Calculated properties

* CaMn2As2 in P21/m: MS0 electronic DOS in a window of about ±0.2 eV centered on the Fermi energy 0.534 states/eV per atom, spin polarization around the Fermi energy -9.01 %, largest local spin magnetic moment μ_spin 3.413 μ_B
* ordered Mo0.375W0.625 in Pmm2, at the lattice parameters of Nb3W5: r2SCAN electronic DOS in a window of about ±0.2 eV centered on the Fermi energy 0.366 states/eV per atom
* SrPdAu4 in P-6m2: vdW-DF-cx electronic DOS in a window of about ±0.2 eV centered on the Fermi energy 0.260 states/eV per atom
* Ba2YZrO6 in C2/m, +2.4% biaxial strain parallel to (001): PBEsol electronic DOS in a window of about ±0.2 eV centered on the Fermi energy 1.052 states/eV per atom, ΔE vs. the undeformed cell 9.977 meV atom⁻¹, average in-plane stress (tensile positive) 4.306 GPa
* Hf4RhZn in P4/mmm: HSE06 electronic DOS in a window of about ±0.2 eV centered on the Fermi energy 0.442 states/eV per atom
* Si5C4Ge in Cm: SG4 electronic DOS in a window of about ±0.2 eV centered on the Fermi energy 0.097 states/eV per atom
* HfTaIn4 in P4/mmm, +2% biaxial strain in the (001) plane, other dimensions held: HISS+SOC electronic DOS in a window of about ±0.2 eV centered on the Fermi energy 0.425 states/eV per atom, ΔE vs. the undeformed cell 11.83 meV atom⁻¹, average in-plane stress (tensile positive) 3.795 GPa
* ordered NbSe0.75S0.25 in P-6m2, P = 15 GPa: v2-sregTM (remark: doubtful: the average over energy may be far from the value at the Fermi level itself, and can even change the other way) electronic DOS in a window of about ±0.2 eV centered on the Fermi energy 0.495 states/eV per atom
* CaRhN in P4/mmm: r²SCAN+D3(BJ)-ATM+SOC electronic DOS in a window of about ±0.2 eV centered on the Fermi energy 0.411 states/eV per atom, mean Fermi speed 6.852 10⁵ m/s, polarization-averaged intraband plasma energy 5.857 eV, Drude ħω_p (ab-plane component) 2.436 eV, ωp ∥ c 9.542 eV, orientationally averaged ρλ figure of merit 10.88 10⁻¹⁶ Ω m²
* ordered PbSi1.5Ge0.5C2 in I-4m2: revTPSS electronic DOS in a window of about ±0.2 eV centered on the Fermi energy 0.117 states/eV per atom
* MgZrIrCo in F-43m, -1.5% biaxial strain parallel to (110): HSE06 electronic DOS in a window of about ±0.2 eV centered on the Fermi energy 0.092 states/eV per atom, ΔE vs. the undeformed cell 7.972 meV atom⁻¹, average in-plane stress (tensile positive) -5.671 GPa
* HfCrN in P4/nmm: OFR2 electronic DOS in a window of about ±0.2 eV centered on the Fermi energy 0.519 states/eV per atom
* Sc3RhNi2 in P4/mmm: vdW-DF3-opt2 electronic DOS in a window of about ±0.2 eV centered on the Fermi energy 0.589 states/eV per atom
* A15 vanadium-gallium: PBEsol electronic DOS in a window of about ±0.2 eV centered on the Fermi energy 1.844 states/eV per atom
* WCo3Al2 in P4/mmm, +1.5% biaxial strain in the (001) plane, other dimensions held: r²SCAN+rVV10 electronic DOS in a window of about ±0.2 eV centered on the Fermi energy 0.433 states/eV per atom, ΔE vs. the undeformed cell 9.115 meV atom⁻¹, average in-plane stress (tensile positive) 7.962 GPa
* FeNi2Cu in P4/mmm: r2SCAN electronic DOS in a window of about ±0.2 eV centered on the Fermi energy 0.625 states/eV per atom, mean Fermi speed 4.667 10⁵ m/s, spin polarization around the Fermi energy -55.06 %, largest local spin magnetic moment μ_spin 2.991 μ_B
* La4Zn3Ga in R-3m: r²SCAN+SOC electronic DOS in a window of about ±0.2 eV centered on the Fermi energy 1.060 states/eV per atom
* CrRh4 in I4/m, -1% uniaxial strain along [100]: WC electronic DOS in a window of about ±0.2 eV centered on the Fermi energy 1.059 states/eV per atom, spin polarization around the Fermi energy 21.59 %, largest local spin magnetic moment μ_spin 2.203 μ_B
* AlTlBi2 in I-42d: LDA electronic DOS in a window of about ±0.2 eV centered on the Fermi energy 0.077 states/eV per atom
* TiCu2Zn in F-43m: r2SCAN electronic DOS in a window of about ±0.2 eV centered on the Fermi energy 0.409 states/eV per atom, mean Fermi speed 4.013 10⁵ m/s, polarization-averaged intraband plasma energy 3.767 eV, orientationally averaged ρλ figure of merit 14.77 10⁻¹⁶ Ω m²
* TiSe in P-6m2: GFN1-xTB (tight binding) electronic DOS in a window of about ±0.2 eV centered on the Fermi energy 3.614 states/eV per atom, mean Fermi speed 0.493 10⁵ m/s
* ordered Hf0.5Ti0.5Se2 in P2/m, -1% biaxial strain parallel to (100): rVV10 electronic DOS in a window of about ±0.2 eV centered on the Fermi energy 0.223 states/eV per atom, ΔE vs. the undeformed cell 1.835 meV atom⁻¹, average in-plane stress (tensile positive) -1.231 GPa
* Pt2CuGa in Pmmm: WC electronic DOS in a window of about ±0.2 eV centered on the Fermi energy 0.254 states/eV per atom, mean Fermi speed 8.609 10⁵ m/s
* CaCu2Zn2 in I4/mmm: PBEsol electronic DOS in a window of about ±0.2 eV centered on the Fermi energy 0.431 states/eV per atom, polarization-averaged intraband plasma energy 6.638 eV, Drude ħω_p (ab-plane component) 7.089 eV, ωp ∥ c 5.631 eV, orientationally averaged ρλ figure of merit 9.923 10⁻¹⁶ Ω m², ρλ figure of merit for basal-plane transport 8.786 10⁻¹⁶ Ω m²
* BaIrRhO6 in P312: rev-vdW-DF2 electronic DOS in a window of about ±0.2 eV centered on the Fermi energy 0.655 states/eV per atom
* ZrNi2P2 in P-3m1: WC electronic DOS in a window of about ±0.2 eV centered on the Fermi energy 0.742 states/eV per atom
* TiMo3C2P2 in P3m1: r2SCAN electronic DOS in a window of about ±0.2 eV centered on the Fermi energy 0.481 states/eV per atom
* ruthenium oxide in P4_2/mnm, +1% biaxial strain parallel to (110): HSE06 electronic DOS in a window of about ±0.2 eV centered on the Fermi energy 0.191 states/eV per atom
* Mo2CP in P6_3/mmc, at the lattice parameters of V2CP: HSE06 (remark: doubtful) electronic DOS in a window of about ±0.2 eV centered on the Fermi energy 0.378 states/eV per atom
* L10 NbIr, -1.5% strain along [100], no Poisson relaxation: HSE06 electronic DOS in a window of about ±0.2 eV centered on the Fermi energy 0.657 states/eV per atom, mean Fermi speed 7.480 10⁵ m/s
* BaPt2Zn2 in I4/mmm: vdW-DF3-opt2 electronic DOS in a window of about ±0.2 eV centered on the Fermi energy 0.366 states/eV per atom
* Sr6Si2N in Fm-3m: PBEsol electronic DOS in a window of about ±0.2 eV centered on the Fermi energy 0.526 states/eV per atom, Hill-averaged shear modulus GH 26.38 GPa, E_VRH 62.12 GPa, elastic stiffness coefficient c11 64.81 GPa, elastic stiffness coefficient c12 15.73 GPa, elastic stiffness coefficient c44 27.69 GPa